DFT results

compound	space group	system	theory	remark	maximum host-atom displacement [Å]
high-temperature tetragonal NbPO5	-	neutral vacant O site (next to 1 P), 28-atom cell	GGA-PBE	-	0.263
B3NP2	Imm2, orthorhombic	neutral O interstitial, 30-atom cell	r²SCAN	-	0.554
antifluorite Mg2Ge	Fm-3m, cubic	neutral Ge self-interstitial, 24-atom cell	GGA-PBEsol	-	0.066
SnTaS4	P-3m1, trigonal	neutral H interstitial, 24-atom cell	r²SCAN+D3(BJ)	-	0.210
graphite (C)	P63/mmc	neutral O interstitial, 48-atom cell	rVV10	-	0.249
rutile-type VF2	-	neutral H interstitial, under +0.5% of biaxial strain in the (001) plane, 24-atom cell	GGA-PBEsol	-	0.359
Mo5W	P4/mmm, tetragonal	neutral C interstitial, 24-atom cell	GGA-PBEsol	-	0.363
t-ZrO2	-	neutral O self-interstitial, 48-atom cell	GGA-PBEsol	-	0.918
ReNCl4	I4	neutral O interstitial, 24-atom cell	rev-vdW-DF2	-	1.028
Si5C3Ge2	Cm, monoclinic	neutral vacant Si site (site 5 of 5), 30-atom cell	GGA-PBE	-	1.830
C49 HfGe2	-	neutral Hf self-interstitial, 30-atom cell	GGA-PBEsol	-	0.505
Cr2O3	R-3c, rhombohedral	neutral Cu interstitial, 40-atom cell	GGA-PBEsol	-	0.197
CaZnF4	I41/a	neutral F vacancy, 24-atom cell	GGA-PBE	-	0.304
Ge3Si2C3	P3m1	neutral C vacancy (site 1 of 3), 32-atom cell	GGA-PBE	-	0.168
CuNa2F4	P2_1/c, monoclinic	neutral O interstitial, 28-atom cell	GGA-PBEsol	-	1.772
Ge3N4	I-43d	neutral Ge interstitial, 28-atom cell	GGA-PBE	-	1.104
Ti2SrBaO6	I4mm, tetragonal	neutral vacant O site (6-fold site), 40-atom cell	GGA-PBE	-	0.350
Ti2CSi	Pmm2	neutral Ti vacancy (12-fold site), under +0.8% of biaxial strain in the (001) plane (on the ordered crystal's own axes), 32-atom cell	GGA-PBEsol	-	0.372
hexagonal close-packed Al	-	neutral O interstitial, 36-atom cell	GGA-PBEsol	-	0.166
Mg2GeO4	Imma, orthorhombic	neutral vacant O site (site 4 of 4), 28-atom cell	GGA-PBEsol	-	0.166
L12-ordered Ni3Co	-	neutral H interstitial, 32-atom cell	r²SCAN	-	0.045
Nb2Li16N8O	R-3, rhombohedral	neutral N self-interstitial, 27-atom cell	GGA-PBE	-	0.642
hexagonal close-packed Ag	-	neutral O interstitial, 36-atom cell	GGA-PBEsol	-	0.182
ordered WS1.75Se0.25	P3m1, trigonal	neutral S self-interstitial, 48-atom cell	PBE+D3(BJ)	-	1.550
NaZnAs	P4/nmm	neutral O interstitial, 24-atom cell	r²SCAN	-	0.532
Ge	Ia-3, cubic	neutral C interstitial, 32-atom cell	GGA-PBEsol	-	0.748
CuAu-ordered GaP0.5As0.5	-	neutral H interstitial, under +1% of biaxial strain in the (001) plane, 32-atom cell	GGA-PBE	-	0.469
kesterite-type ZnCu2GeTe4	-	neutral Ar interstitial, under +0.8% of biaxial strain in the (001) plane, 40-atom cell	GGA-PBEsol	doubtful: a reported test of magnetic order or of stability may not show what is said of it	1.444
vacancy-ordered double perovskite Rb2TeCl6	Fm-3m, cubic	neutral Cl self-interstitial, 36-atom cell	GGA-PBE	-	2.156
InGaAlSb3	P3m1	neutral F interstitial, 24-atom cell	GGA-PBE	-	0.997
VSeTe	P-6m2, hexagonal	neutral H interstitial, 24-atom cell	PBE+D3(BJ)	-	0.142
ordered MgS0.25Te0.75	P3m1, trigonal	neutral vacant Mg site (site 2 of 4), 32-atom cell	GGA-PBE	-	0.150